Computed values

SrPd$_{5}$Ga$_{2}$ (Immm) by DFT-r2SCAN → mean atomic volume 18 Å³ per atom